First-principles data

Q: What does r²SCAN give for RhRu15Si16 (#225)?
A: The total magnetic moment per atom is 0.00 μB per atom.

Q: What does r²SCAN give for a dilute Cu solute in AlB2-type VB2 (P6/mmm)?
A: The enthalpy of solution of Cu is 1.28 eV, the dissolution energy of copper at saturation is 1.28 eV, the misfit volume of Cu is 1.4 Å³ and the change in heat of solution ΔH_sol on going from the elemental reference to saturation is 0.00 eV.

Q: What does rev-vdW-DF2 give for CuGa2Al(NH3)Se5 (Pmn21)?
A: The cell volume per atom is 18.9 Å³/atom.

Task: estimate the r²SCAN result for CGaHf3 (#63).
Answer: mass per unit volume 12.09 g/cm³, formation energy with respect to competing phases -32 meV per atom, E_coh 6.68 eV atom⁻¹ and total DOS at the Fermi energy 0.47 per eV per atom

Q: What does HSE give for SnSrTe2 (#31)?
A: The calculated minimum direct energy gap is 1.18 eV and the calculated electronic band gap Eg with SOC included is 1.10 eV.

Task: estimate the r2SCAN+rVV10 result for ordered Hg0.75Zn0.25F (#14).
Answer: mass per unit volume 9.58 g/cm³, formation energy with respect to competing phases 26 meV per atom and E_coh 2.58 eV atom⁻¹

Q: What does r²SCAN give for neutral V_O in As3Ba6O16Sb (#160) (O-rich limit)?
A: The formation energy is 1.97 eV.

Task: estimate the r2SCANh result for Ca23HfSn4O32 (Amm2).
Answer: formation enthalpy -2.95 eV atom⁻¹

Q: What does r2SCAN+rVV10 give for AuGaTe2 (I-42d)?
A: The mass per unit volume is 7.30 g/cm³, the formation energy with respect to competing phases is 32 meV per atom and the E_coh is 3.16 eV atom⁻¹.

Q: What does r²SCAN give for Ir2PRu2Si3 (#14)?
A: The elastic shear modulus is 122 GPa and the Young's modulus is 314 GPa.

Task: estimate the r2SCAN+rVV10 result for vanadium(II) sulfide (#13).
Answer: formation enthalpy -1.28 eV atom⁻¹
In the lab, VS (phase not stated) shows a formation enthalpy of -188 kJ/mol (298 K).

Q: What does r²SCAN give for Zr3NiSi3 (Cmcm)?
A: The calculated bandgap is 0.00 eV.

Q: What does r2SCAN+rVV10 give for Mg2P2Se6 (#148)?
A: The mass per unit volume is 4.06 g/cm³, the formation energy with respect to competing phases is -94 meV per atom and the E_coh is 3.42 eV atom⁻¹.

Task: estimate the RPBE result for AgNi3Pd2(001) surface (#2) (remark: on the first side of (001), next to Pd).
Answer: final-state energy EFS for O2 dissociation (adjacent fragments, RPBE) -0.37 eV

Q: What does G₀W₀@r2SCAN (with r2SCAN's spin-orbit coupling added) give for Cd2RuCl6 (Pnnm)?
A: The calculated minimum direct band gap (G0W0+SOC) is 2.49 eV and the calculated minimum direct gap minus fundamental gap from G0W0 with spin-orbit coupling is 0.01 eV.

Q: What does r²SCAN give for Mg3N2 (Ia-3)?
A: The mass per unit volume is 2.74 g/cm³, the formation energy with respect to competing phases is -366 meV per atom and the E_coh is 3.86 eV atom⁻¹.
Experiment gives it a density of 2.71 g/cm³ (body-centred cubic) and a cohesive energy of 442.96 kcal/mol (enthalpy of atomisation at 298.15 K).

Task: estimate the r2SCAN+rVV10 result for O4TaV(110) surface (#113).
Answer: surface energy σ 1.21 J m-2

Q: What does r²SCAN give for Ti7N6 (R-3)?
A: The total magnetic moment per atom is 0.00 μB per atom.

Task: estimate the RPBE result for cupric telluride(0001) surface (#160).
Answer: RPBE adsorption energy of CO -0.01 eV, RPBE adsorption energy of COOH 0.18 eV and E_ads(CO) − E_ads(COOH) (RPBE) -0.19 eV

Task: estimate the r2SCAN+U result for Al2O6W (#60).
Answer: formation energy with respect to competing phases 16 meV per atom

Q: What does r²SCAN give for the (110) surface of Nb4FeGa (P4/mcc)?
A: The surface energy σ is 2.39 J m-2.

Task: estimate the r²SCAN result for ThV2SiCP (P4/mmm).
Answer: total magnetic moment per atom 0.00 μB per atom

Task: estimate the r²SCAN result for Ni3SnGe2 (Immm).
Answer: elastic shear modulus 71 GPa and Young's modulus 183 GPa

Q: What does HSE give for Hf2N2Po (#115)?
A: The calculated bandgap is 0.48 eV.

Q: What does r²SCAN give for B2PbTa2 (#59)?
A: The formation enthalpy is -0.49 eV atom⁻¹.

Task: estimate the r2SCAN+U result for CoGeO3 (C2/c).
Answer: mass of O2 liberated in step 1 per unit mass of starting material 8.9 %

Task: estimate the the study of a defect (r2SCAN, against HSE06's band edges) result for interstitial Cl in SrAlSi5O2N7 (P1).
Answer: ΔEf of the defect at midgap under optimal growth conditions for its formation 2.75 eV and formation energy of interstitial Cl at mid-gap, referenced to elemental Cl -0.33 eV

Task: estimate the r2SCAN+rVV10 result for Br5Pr2 (#11) (remark: 4f moments left out; the magnetic order is undecided).
Answer: total magnetic moment per atom 0.00 μB per atom

Q: What does r2SCAN+U give for K3MoO5 (P3m1)?
A: The cell volume per atom is 19.0 Å³/atom.

Q: What does DD-r2SCANH with spin-orbit coupling give for F23MoNb3OTe6 (#1)?
A: The calculated bandgap is 3.66 eV.

Q: What does r²SCAN give for AlCuGeP4Si (#82)?
A: The mass per unit volume is 3.46 g/cm³, the formation energy with respect to competing phases is 22 meV per atom and the E_coh is 4.02 eV atom⁻¹.

Q: What does r²SCAN give for In2LiN2 (#194)?
A: The bulk modulus is 107 GPa.